Simulation summary

compound  space group  system  method  remark  log10 of the vacancy concentration per host atom required to trap 50% of the C at 100 °C  log10 of the vacancy concentration per host atom required to trap 50% of the C at 400 °C  log10 of the vacancy concentration per host atom required to trap 50% of the C at 800 °C
TiSi2  Fddd  C trapped at a vacancy of Si  r2SCAN+rVV10 on rescaled r2SCAN geometries  not checked against measurements  -21.0  -11.9  -7.7
Al2 Cu1  I4/mcm  C trapped at a vacancy of Al  RPBE on rescaled r2SCAN geometries  not checked against measurements  -4.3  -2.7  -2.0
Al1 Os1  Pm-3m  C trapped at a vacancy of Os  RPBE on rescaled r2SCAN geometries  not checked against measurements  -4.2  -2.7  -2.0
Ir  Fm-3m  C trapped at a vacancy  RPBE on rescaled r2SCAN geometries  not checked against measurements  -14.2  -8.2  -5.5
Al1 Rh1  Pm-3m  C trapped at a vacancy of Rh  r2SCAN+rVV10 on rescaled r2SCAN geometries  not checked against measurements  -19.2  -11.0  -7.2
N1 Ti2  P4_2/mnm  C trapped at a vacancy of Ti  RPBE on rescaled r2SCAN geometries  not checked against measurements; the lowest interstitial has a host atom off its site, which may take a high barrier to reach; in the undisturbed crystal it would dissolve less, bind to vacancies much more strongly and perhaps move faster  -2.2  -1.2  -0.8
W  Im-3m  C trapped at a vacancy  RPBE on rescaled r2SCAN geometries  not checked against measurements  -27.3  -15.3  -9.8
Al1 Ni3  Pm-3m  C trapped at a vacancy of Ni  r2SCAN+rVV10 on rescaled r2SCAN geometries  not checked against measurements; run without spin, though r2SCAN would give the crystal moments  -3.8  -2.5  -2.0